Simulation summary

## Mg14ZrCu (space group P-6m2)
DFT (r2SCAN) results
maximum ρλ over the transport axes: 29.5 ×10⁻¹⁶ Ω m²

## Ta3SeBr6Cl (space group P3m1)
r2SCAN+rVV10 results
ab-plane effective electron mass: 6.6 m₀
electron effective mass along [001]: 1.2 m₀

## La-Pt-Zn-Al compound LaPt4Zn2Al (space group R-3m)
DFT (r2SCAN) results
average volume per atom: 17 Å³ per atom

## Sr-Ag-Zn-Sn compound Sr2AgZn4Sn3 (space group P-4m2)
DFT (r2SCAN) results
plasma energy ħω_p: 4.25 eV
v_F,rms: 7.59 ×10⁵ m/s
interconnect figure of merit ρλ: 21.6 ×10⁻¹⁶ Ω m²
lowest free-carrier plasma energy: 2.85 eV
ħω_p (max): 4.80 eV
product of bulk resistivity and mean free path (ρ_0λ) along the optimal axis: 16.8 ×10⁻¹⁶ Ω m²

## CaYAgZn (space group P4mm)
DFT (r2SCAN) results
N(E_F): 0.61 per eV per atom

## TmFe5P3 (space group Pnma)
DFT (r2SCAN) results
average volume per atom: 13 Å³ per atom

## AlP3N3HBr4Cl6 (space group P-1)
r2SCAN+rVV10 results
electric field gradient V_zz at Al: 0.64 ×10²¹ V/m²
EFG asymmetry parameter η at the Al site: 0.25
Al quadrupolar coupling magnitude: 2.26 MHz
highest NQR transition frequency for Al: 0.669 MHz
electric field gradient V_zz at H: 2.88 ×10²¹ V/m²
EFG asymmetry parameter η at the H site: 0.20

## TiGeSe (space group P4/nmm)
DFT (r2SCAN) results
unscreened free-carrier plasma energy ħω_p: 2.10 eV
minimum unscreened plasma energy over polarizations: 0.83 eV
energy of the lowest-lying plasmon: 19.63 eV
solar absorptance α_s (opaque): 50 %
visible transmittance T_vis at a film thickness of 10 nm: 19 %
bandwidth of hyperbolic dispersion: 0.28 eV

## Y3ONSe2 (space group C2/m)
DFT (r2SCAN) results
single-crystal elastic constant C11: 150 GPa
single-crystal elastic constant C12: 46.2 GPa
single-crystal elastic constant C13: 40.1 GPa
single-crystal elastic constant C22: 167 GPa
single-crystal elastic constant C23: 59.3 GPa
single-crystal elastic constant C33: 143 GPa

## barium phosphide Ba4P3 (space group Pbam)
r2SCAN+rVV10 results
average volume per atom: 33 Å³ per atom

## Y-Sc compound YSc7 (space group Immm)
DFT (r2SCAN) results
remark: metallic, and in good metals electrons carry most of the heat
B/G: 1.63
longitudinal acoustic velocity: 5.42 km s⁻¹
speed of sound (transverse waves): 3.15 km s⁻¹
average elastic wave velocity v_m: 3.50 km s⁻¹
Debye temperature: 351 K
amorphous limit of the lattice thermal conductivity: 0.74 W/mK

## rubidium lutetium chloride Rb3LuCl6 (space group R-3)
r2SCAN+rVV10 results
ab-plane effective electron mass: 0.48 m₀
electron effective mass along [001]: 0.54 m₀

## Sr-In-Ga compound Sr2In3Ga (space group Cm)
DFT (r2SCAN) results
average atomic basin volume of strontium from Bader analysis: 21.4 Å³
average atomic basin volume of indium from Bader analysis: 32.9 Å³
average atomic basin volume of gallium from Bader analysis: 28.4 Å³

## La3Cu2Ga (space group Cmmm)
DFT (r2SCAN) results
La 5d orbital occupancy per atom: 2.3
mean energy of the filled lanthanum 5d states measured from the Fermi level: -1.88 eV
La 4f orbital occupancy per atom: 0.2
mean energy of the filled lanthanum 4f states measured from the Fermi level: -1.32 eV
Cu 3d orbital occupancy per atom: 9.7
mean energy of the filled copper 3d states measured from the Fermi level: -3.01 eV

## La2Pt4Al3 (space group Cmce)
DFT (r2SCAN) results
d_NN(Pt–Al): 2.58 Å
d_NN(La–Pt): 3.01 Å

## Rb2Na2P2Se6 (space group C2/m)
hybrid DFT (HSE06) results
computed E_g^dir: 3.22 eV
bandgap calculated with spin–orbit coupling (SOC): 2.96 eV

## nickel copper silicide Ni4CuSi (space group C2/m)
DFT (r2SCAN) results
Ni 3d orbital occupancy per atom: 8.9
mean energy of the filled nickel 3d states measured from the Fermi level: -1.93 eV
Cu 3d orbital occupancy per atom: 9.7
mean energy of the filled copper 3d states measured from the Fermi level: -3.02 eV
Si 3p orbital occupancy per atom: 3.1
mean energy of the filled silicon 3p states measured from the Fermi level: -5.33 eV

## La-V-Fe compound LaV2Fe9 (space group R-3m)
DFT (r2SCAN) results
average volume per atom: 14 Å³ per atom

## YTaC2 (space group Pnma)
DFT (r2SCAN) results
average imaginary part of the interband relative permittivity (800–2500 nm): 18

## Sc-Nb-Pt-Sn compound ScNbPt2Sn2 (space group Pmn21)
DFT (r2SCAN) results
E(VB) − E(VB−1): 0.19 eV

## U3Si2 (space group P4/mbm)
DFT (r2SCAN) results
maximum integrated spin magnetization within an atomic sphere: 2.13 Bohr magnetons
energy of the lowest competing magnetic order relative to the lowest altermagnetic order: -32 meV per magnetic atom

## Pd-Pt-In compound Pd12Pt3In (space group P4/mmm)
DFT (r2SCAN) results
average QTAIM charge of Pd: -0.02 e
average QTAIM charge of Pt: -0.23 e
average QTAIM charge of In: 0.87 e

## calcium lanthanum indium nitride Ca2La2In2N (space group I41/amd)
DFT (r2SCAN) results
real part of the dielectric function at 633 nm: 3.0
absorptive part ε_2 of the complex permittivity for 633 nm light: 20

## Tb3Co2Ge3 (space group Cmcm)
DFT (r2SCAN) results
total moment (4f moments not included): 0.00 μB per formula unit